Relaxed structures from a DFT study of SiH3CH3 adsorbed on Si-terminated tetragonal MoSi2(112) precovered with 19.4 Mo per nm²

They can include metastable forms and reference structures, such as a clean host or a free molecule. Learned potentials proposed many of the starting structures, and made any amorphous part.

A slab (CH6Mo48Si61), relaxed in rev-vdW-DF2 with the first 48 atoms held:
116
Lattice="12.8556 0 0 -3.222 9.6417 0 0 0 27.5" pbc="T T F"
Si 3.178 3.18 6
Si 9.606 3.18 6
Si -0.039 6.394 6
Si 6.389 6.394 6
Si 3.172 9.608 6
Si 9.6 9.608 6
Si 5.609 2.397 6.673
Si 12.036 2.397 6.673
Si 2.392 5.611 6.673
Si 8.82 5.611 6.673
Si -0.825 8.825 6.673
Si 5.603 8.825 6.673
Mo 1.581 1.583 7.321
Mo 8.009 1.583 7.321
Mo 4.793 4.797 7.321
Mo 11.22 4.797 7.321
Mo 1.576 8.011 7.321
Mo 8.004 8.011 7.321
Si 3.982 0.769 7.968
Si 10.41 0.769 7.968
Si 0.765 3.983 7.968
Si 7.193 3.983 7.968
Si 3.977 7.197 7.968
Si 10.404 7.197 7.968
Si 3.196 3.199 8.641
Si 9.624 3.199 8.641
Si -0.02 6.413 8.641
Si 6.407 6.413 8.641
Si 3.191 9.627 8.641
Si 9.619 9.627 8.641
Mo 5.597 2.385 9.289
Mo 12.024 2.385 9.289
Mo 2.38 5.599 9.289
Mo 8.808 5.599 9.289
Mo -0.836 8.813 9.289
Mo 5.591 8.813 9.289
Si 1.57 1.571 9.937
Si 7.997 1.571 9.937
Si 4.781 4.785 9.937
Si 11.209 4.785 9.937
Si 1.564 7.999 9.937
Si 7.992 7.999 9.937
Si 4 0.787 10.609
Si 10.428 0.787 10.609
Si 0.784 4.001 10.609
Si 7.212 4.001 10.609
Si 3.995 7.215 10.609
Si 10.423 7.215 10.609
Mo 3.185 3.186 11.27
Mo 9.611 3.185 11.273
Mo -0.029 6.406 11.283
Mo 6.395 6.402 11.259
Mo 3.183 9.603 11.281
Mo 9.608 9.625 11.272
Si 5.596 2.37 11.899
Si 12.018 2.391 11.927
Si 2.37 5.593 11.944
Si 8.803 5.602 11.909
Si -0.837 8.808 11.945
Si 5.585 8.803 11.907
Si 8.014 8.022 12.524
Si 1.59 1.607 12.585
Si 8.019 1.561 12.585
Si 4.804 4.779 12.56
Si 11.223 4.815 12.551
Si 1.593 8.026 12.592
Mo 4.008 0.796 13.226
Mo 10.43 0.797 13.218
Mo 0.772 4.018 13.231
Mo 7.227 3.991 13.168
Mo 4.008 7.188 13.235
Mo 10.407 7.236 13.226
Si -0.002 0.014 13.926
Si 6.394 6.399 13.925
Si 3.195 3.207 13.952
Si 9.559 3.156 13.963
Si -0.018 6.424 14.014
Si 3.201 9.57 13.989
Si 5.78 2.363 14.5
Si 5.611 8.8 14.545
Si 8.801 5.712 14.568
Si 12.001 2.512 14.666
Si 2.458 5.642 14.692
Si -0.858 8.86 14.705
Mo 4.982 4.699 15.141
Mo 11.137 4.908 15.1
Mo 8.022 8.106 15.085
Mo 1.51 1.708 15.199
Mo 1.574 8.105 15.205
Mo 8.053 1.444 15.256
Mo 10.546 0.762 16.02
Mo 3.961 1.281 15.973
Mo 7.566 3.93 15.966
Mo 0.809 4.178 16.096
Mo 4.267 7.046 16.084
Mo 10.31 7.292 16.179
Mo 10.154 3.134 16.644
Mo 7.18 6.272 16.599
Mo 0.233 0.052 16.691
Mo 3.17 4.007 16.705
Mo -0.255 6.47 16.778
Mo 3.08 9.466 16.811
Mo 5.837 2.455 17.04
Mo 5.668 8.783 17.072
Mo -0.09 8.945 17.266
Mo -0.324 2.281 17.351
Mo 2.152 6.508 17.366
Mo 9.495 5.386 17.462
H 6.88 0.38 18.803
H 0.286 9.536 18.947
H 2.503 6.878 19.113
Si 1.582 8.363 19.138
C 2.995 9.573 19.61
H 5.783 0.794 20.139
H 3.704 9.053 20.273
H 1.029 7.962 20.475

A slab (CH6Mo48Si61), relaxed in rev-vdW-DF2 with the first 48 atoms held:
116
Lattice="12.8556 0 0 -3.222 9.6417 0 0 0 27.5" pbc="T T F"
Si 3.178 3.18 6
Si 9.606 3.18 6
Si -0.039 6.394 6
Si 6.389 6.394 6
Si 3.172 9.608 6
Si 9.6 9.608 6
Si 5.609 2.397 6.673
Si 12.036 2.397 6.673
Si 2.392 5.611 6.673
Si 8.82 5.611 6.673
Si -0.825 8.825 6.673
Si 5.603 8.825 6.673
Mo 1.581 1.583 7.321
Mo 8.009 1.583 7.321
Mo 4.793 4.797 7.321
Mo 11.22 4.797 7.321
Mo 1.576 8.011 7.321
Mo 8.004 8.011 7.321
Si 3.982 0.769 7.968
Si 10.41 0.769 7.968
Si 0.765 3.983 7.968
Si 7.193 3.983 7.968
Si 3.977 7.197 7.968
Si 10.404 7.197 7.968
Si 3.196 3.199 8.641
Si 9.624 3.199 8.641
Si -0.02 6.413 8.641
Si 6.407 6.413 8.641
Si 3.191 9.627 8.641
Si 9.619 9.627 8.641
Mo 5.597 2.385 9.289
Mo 12.024 2.385 9.289
Mo 2.38 5.599 9.289
Mo 8.808 5.599 9.289
Mo -0.836 8.813 9.289
Mo 5.591 8.813 9.289
Si 1.57 1.571 9.937
Si 7.997 1.571 9.937
Si 4.781 4.785 9.937
Si 11.209 4.785 9.937
Si 1.564 7.999 9.937
Si 7.992 7.999 9.937
Si 4 0.787 10.609
Si 10.428 0.787 10.609
Si 0.784 4.001 10.609
Si 7.212 4.001 10.609
Si 3.995 7.215 10.609
Si 10.423 7.215 10.609
Mo 3.189 3.191 11.284
Mo 9.61 3.189 11.258
Mo -0.031 6.411 11.276
Mo 6.401 6.39 11.277
Mo 3.18 9.614 11.27
Mo 9.604 9.614 11.27
Si 5.586 2.376 11.938
Si 12.018 2.393 11.91
Si 2.377 5.594 11.946
Si 8.797 5.59 11.916
Si -0.845 8.818 11.929
Si 5.595 8.797 11.902
Si 11.226 4.81 12.534
Si 1.58 1.603 12.55
Si 8.021 1.574 12.555
Si 4.812 4.817 12.583
Si 1.579 8.032 12.588
Si 8.017 7.992 12.583
Mo 3.989 0.801 13.229
Mo 10.446 0.786 13.174
Mo 0.767 4.021 13.229
Mo 7.221 3.975 13.242
Mo 4.002 7.216 13.211
Mo 10.424 7.226 13.225
Si 9.604 3.182 13.933
Si -0.007 6.44 13.937
Si 3.189 9.635 13.924
Si 3.199 3.219 13.986
Si 6.417 6.361 14.017
Si 9.557 9.603 13.952
Si 5.805 8.804 14.498
Si 12.003 2.486 14.599
Si 8.817 5.601 14.568
Si 5.669 2.405 14.683
Si 2.411 5.646 14.734
Si -0.873 8.938 14.669
Mo 8.18 1.478 15.139
Mo 1.501 1.705 15.1
Mo -1.616 4.885 15.098
Mo 4.823 4.829 15.19
Mo 8.065 7.924 15.231
Mo 1.494 8.155 15.211
Mo 3.951 7.772 15.894
Mo 10.74 0.718 16.003
Mo -2.322 7.183 16.033
Mo 3.989 0.982 16.102
Mo 7.463 3.825 16.076
Mo 0.703 4.083 16.146
Mo 10.321 3.071 16.597
Mo -2.719 9.565 16.64
Mo 6.334 0.869 16.732
Mo 0.211 6.5 16.684
Mo 3.017 3.366 16.774
Mo 6.257 6.281 16.913
Mo 8.823 5.581 17.092
Mo 5.766 8.851 17.124
Mo 3.061 5.808 17.247
Mo -0.18 2.19 17.417
Mo 5.4 3.233 17.384
Mo -0.367 8.73 17.361
H 7.524 6.262 18.27
H 2.156 6.696 18.889
Si 4.93 7.02 18.911
H 5.075 8.686 18.903
C 3.085 6.874 19.523
H 2.857 7.877 19.917
H 5.589 6.758 20.237
H 3.055 6.147 20.346

A slab (CH6Mo48Si61), relaxed in rev-vdW-DF2 with the first 48 atoms held:
116
Lattice="12.8556 0 0 -3.222 9.6417 0 0 0 27.5" pbc="T T F"
Si 3.178 3.18 6
Si 9.606 3.18 6
Si -0.039 6.394 6
Si 6.389 6.394 6
Si 3.172 9.608 6
Si 9.6 9.608 6
Si 5.609 2.397 6.673
Si 12.036 2.397 6.673
Si 2.392 5.611 6.673
Si 8.82 5.611 6.673
Si -0.825 8.825 6.673
Si 5.603 8.825 6.673
Mo 1.581 1.583 7.321
Mo 8.009 1.583 7.321
Mo 4.793 4.797 7.321
Mo 11.22 4.797 7.321
Mo 1.576 8.011 7.321
Mo 8.004 8.011 7.321
Si 3.982 0.769 7.968
Si 10.41 0.769 7.968
Si 0.765 3.983 7.968
Si 7.193 3.983 7.968
Si 3.977 7.197 7.968
Si 10.404 7.197 7.968
Si 3.196 3.199 8.641
Si 9.624 3.199 8.641
Si -0.02 6.413 8.641
Si 6.407 6.413 8.641
Si 3.191 9.627 8.641
Si 9.619 9.627 8.641
Mo 5.597 2.385 9.289
Mo 12.024 2.385 9.289
Mo 2.38 5.599 9.289
Mo 8.808 5.599 9.289
Mo -0.836 8.813 9.289
Mo 5.591 8.813 9.289
Si 1.57 1.571 9.937
Si 7.997 1.571 9.937
Si 4.781 4.785 9.937
Si 11.209 4.785 9.937
Si 1.564 7.999 9.937
Si 7.992 7.999 9.937
Si 4 0.787 10.609
Si 10.428 0.787 10.609
Si 0.784 4.001 10.609
Si 7.212 4.001 10.609
Si 3.995 7.215 10.609
Si 10.423 7.215 10.609
Mo 3.183 3.183 11.273
Mo 9.613 3.19 11.28
Mo -0.025 6.406 11.299
Mo 6.39 6.402 11.259
Mo 3.184 9.602 11.282
Mo 9.607 9.626 11.269
Si 5.602 2.373 11.888
Si 12.015 2.391 11.937
Si 2.373 5.587 11.939
Si 8.802 5.61 11.912
Si -0.837 8.816 11.931
Si 5.585 8.799 11.912
Si 8.011 8.028 12.524
Si 1.576 1.606 12.592
Si 8.026 1.565 12.578
Si 4.802 4.776 12.564
Si 11.222 4.821 12.562
Si 1.595 8.024 12.591
Mo 4.014 0.791 13.21
Mo 10.427 0.802 13.223
Mo 0.778 4.025 13.245
Mo 7.224 3.997 13.162
Mo 3.997 7.181 13.238
Mo 10.412 7.248 13.226
Si 12.841 0.011 13.938
Si 3.183 3.189 13.947
Si 6.39 6.389 13.936
Si 9.557 3.186 13.951
Si -0.018 6.436 14.003
Si 3.209 9.565 13.952
Si 5.808 2.361 14.476
Si 8.798 5.709 14.581
Si 5.596 8.781 14.552
Si -0.81 8.874 14.623
Si 11.976 2.473 14.666
Si 2.456 5.603 14.701
Mo 11.151 4.915 15.125
Mo 8.006 8.111 15.081
Mo 8.061 1.439 15.24
Mo 1.487 1.663 15.228
Mo 4.978 4.673 15.152
Mo 1.621 8.07 15.239
Mo 3.963 1.365 15.932
Mo 7.581 3.929 15.97
Mo 10.501 0.738 16.056
Mo 0.771 4.096 16.094
Mo 4.279 6.983 16.086
Mo 10.296 7.287 16.154
Mo 7.181 6.28 16.615
Mo 0.148 0.022 16.732
Mo 10.142 3.133 16.68
Mo 3.129 3.958 16.717
Mo -0.18 6.505 16.805
Mo 3.094 9.552 16.756
Mo 5.854 2.415 17.042
Mo 5.47 8.816 17.092
Mo -0.382 8.961 17.063
Mo 2.153 6.323 17.331
Mo -0.425 2.264 17.453
Mo 9.45 5.397 17.519
H -0.573 2.482 19.239
Si 10.941 3.736 19.228
H 9.839 5.157 19.27
H -0.896 4.671 19.808
H 9.174 2.235 20.151
C 9.975 2.848 20.59
H 10.642 2.187 21.161
H 9.518 3.574 21.277

A slab (CH6Mo48Si61), relaxed in rev-vdW-DF2 with the first 48 atoms held:
116
Lattice="12.8556 0 0 -3.222 9.6417 0 0 0 27.5" pbc="T T F"
Si 3.178 3.18 6
Si 9.606 3.18 6
Si -0.039 6.394 6
Si 6.389 6.394 6
Si 3.172 9.608 6
Si 9.6 9.608 6
Si 5.609 2.397 6.673
Si 12.036 2.397 6.673
Si 2.392 5.611 6.673
Si 8.82 5.611 6.673
Si -0.825 8.825 6.673
Si 5.603 8.825 6.673
Mo 1.581 1.583 7.321
Mo 8.009 1.583 7.321
Mo 4.793 4.797 7.321
Mo 11.22 4.797 7.321
Mo 1.576 8.011 7.321
Mo 8.004 8.011 7.321
Si 3.982 0.769 7.968
Si 10.41 0.769 7.968
Si 0.765 3.983 7.968
Si 7.193 3.983 7.968
Si 3.977 7.197 7.968
Si 10.404 7.197 7.968
Si 3.196 3.199 8.641
Si 9.624 3.199 8.641
Si -0.02 6.413 8.641
Si 6.407 6.413 8.641
Si 3.191 9.627 8.641
Si 9.619 9.627 8.641
Mo 5.597 2.385 9.289
Mo 12.024 2.385 9.289
Mo 2.38 5.599 9.289
Mo 8.808 5.599 9.289
Mo -0.836 8.813 9.289
Mo 5.591 8.813 9.289
Si 1.57 1.571 9.937
Si 7.997 1.571 9.937
Si 4.781 4.785 9.937
Si 11.209 4.785 9.937
Si 1.564 7.999 9.937
Si 7.992 7.999 9.937
Si 4 0.787 10.609
Si 10.428 0.787 10.609
Si 0.784 4.001 10.609
Si 7.212 4.001 10.609
Si 3.995 7.215 10.609
Si 10.423 7.215 10.609
Mo 3.184 3.186 11.28
Mo 9.611 3.188 11.271
Mo -0.026 6.405 11.287
Mo 6.391 6.4 11.254
Mo 3.183 9.604 11.283
Mo 9.608 9.624 11.272
Si 5.603 2.371 11.892
Si 12.015 2.39 11.927
Si 2.37 5.59 11.945
Si 8.801 5.605 11.901
Si -0.83 8.813 11.928
Si 5.581 8.801 11.907
Si 11.221 4.817 12.545
Si 8.011 8.023 12.518
Si 1.58 1.605 12.592
Si 8.018 1.562 12.588
Si 4.804 4.778 12.571
Si 1.597 8.024 12.612
Mo 4.02 0.794 13.215
Mo 10.427 0.8 13.209
Mo 0.768 4.014 13.239
Mo 7.228 4 13.162
Mo 3.998 7.183 13.246
Mo 10.413 7.244 13.222
Si 12.844 0 13.941
Si 6.383 6.403 13.926
Si 3.184 3.203 13.968
Si 9.563 3.162 13.966
Si 0.004 6.432 14.009
Si 3.2 9.557 14.021
Si 5.827 2.372 14.486
Si 8.78 5.712 14.535
Si 5.605 8.79 14.52
Si -0.813 8.871 14.597
Si 11.995 2.495 14.657
Si 2.466 5.626 14.688
Mo 11.142 4.941 15.09
Mo 7.984 8.11 15.075
Mo 1.497 1.649 15.227
Mo 5.004 4.708 15.166
Mo 8.083 1.413 15.28
Mo 1.583 8.096 15.277
Mo 3.971 1.355 15.917
Mo 10.541 0.792 16.022
Mo 7.636 3.93 15.974
Mo 0.755 4.146 16.078
Mo 10.287 7.283 16.14
Mo 4.275 7.015 16.159
Mo 10.223 3.181 16.647
Mo 7.238 6.248 16.631
Mo 0.114 0.022 16.748
Mo 3.13 4.007 16.71
Mo -0.218 6.471 16.847
Mo 3.073 9.535 16.89
Mo 5.864 2.426 17.022
Mo -0.44 8.961 17.035
Mo 5.72 8.761 17.115
Mo -0.308 2.279 17.39
Mo 2.174 6.311 17.406
Mo 9.533 5.448 17.522
H 5.879 0.467 18.871
Si 3.914 7.716 18.851
H 5.491 8.489 18.895
H 2.372 6.707 19.132
C 3.034 9.278 19.555
H 4.425 6.952 20.034
H 2.122 8.974 20.092
H 6.955 0.151 20.23
